At the rev-vdW-DF2 level, H* on Si-precovered, Ni/Si-terminated NiSi(111) (13.0 Si*/nm²) (1.54 nm² cell) (remark: this method missed its lab check on clean surfaces; the search may have missed a lower arrangement of the layer) shows a formation energy (against H2(g)) of -0.57 eV.

According to HSE, zirconium at an interstitial site in diamond cubic Si (charge +1, spin 3/2, about Td symmetry, nucleus: Si with 4 Si at 2.32 to 2.47 Å and 1 Zr at 2.53 Å, 2.53 Å from the atom with the most spin, mean of 4 alike) (remark: the isotropic part lacks core polarization) has a principal ²⁹Si hyperfine value (smallest in size) of -1.11 MHz, a principal ²⁹Si hyperfine value (middle in size) of -1.11 MHz and a principal ²⁹Si hyperfine value (largest in size) of -3.64 MHz.

According to rev-vdW-DF2, an ordered monolayer of the phosphonic acid C6H2F5O3P (R-PO(OH)2 → RPO3H* + ½ H2, R = pentafluorophenyl) on bare Cu(111) (3.64 molecules per nm², 2 per cell) has a mean number of bonds to the surface of 2.5 per molecule and a mean bond length from the molecule's O to the surface's Cu of 2.14 Å.

According to r2SCAN+rVV10, tricarbonyl(trimethylenemethane)ruthenium adsorbed on a full inhibitor layer of CF3COOH (bound by CF3COOH + OH* → C2O2F3* + H2O; 3.4 per nm²) on amorphous SiO2 with 4.1 OH/nm² (1.45 nm² cell) (remark: one patch of a glass that a learned potential made; the slab has a lower form) has a shortest distance from the molecule's H to an inhibitor's O of 2.29 Å, a height of the precursor's Ru above the undisturbed layer's top heavy atom of 0.1 Å and a net Bader charge of the adsorbed molecule of 0.03 e.

At the ωB97X-D3(BJ) level, gaseous CHF2CHF⁺ (singlet, cation of: 1,2,2-trifluoroethyl radical) shows a shortest C-F bond length of 1.235 Å, a longest C-F bond length of 1.337 Å, a C-C distance of 1.527 Å, a shortest C-H bond length of 1.099 Å and a longest C-H bond length of 1.108 Å.

According to HSE, Si on B's site beside a vacancy of N in free-standing monolayer h-BN (remark: a lower bound, as the guest's own compounds aren't counted; not checked against measurements) has a formation energy when neutral (B-rich, with Si from diamond-structure Si) of 4.78 eV and a formation energy when neutral (N-rich, with Si from diamond-structure Si) of 4.78 eV.

According to ωB97X-D3(BJ), the product complex of the gas-phase reaction Si(OCH3)3(CH2CH2CH3) + SiF(OH)(OSiH3)2 → Si(OCH3)2(CH2CH2CH3)(OSiF(OSiH3)2) + CH3OH (singlet; second reactant: a molecular model of a silanol beside a fluoride; surface modeled: silica) has a H-O distance (bond that the reaction forms) of 0.98 Å and a H-O Mayer bond order (bond that the reaction forms) of 0.92.

At the transition-state theory on r2SCAN+rVV10 level, the reaction Ru(tmm)(CO)3 → Ru(tmm)(CO)2* + CO* (Ru(tmm)(CO)3 = tricarbonyl(trimethylenemethane)ruthenium) at a full inhibitor layer of pyridine (bound by pyridine → C5H4N* + ½ H2; 4.5 per nm²), less one molecule per cell, on bare TiN(100) (1.78 nm² cell, gas at 10 Pa) (remark: not checked against measurements; the product can fall back, so it assumes a further step that takes 1 s; with estimated vibrations) shows a log10 of the net rate per site in s⁻¹, ignoring competing reactions (150 °C) of -19.1, a log10 of the net rate per site in s⁻¹, ignoring competing reactions (250 °C) of -16.6 and a log10 of the net rate per site in s⁻¹, ignoring competing reactions (350 °C) of -16.0.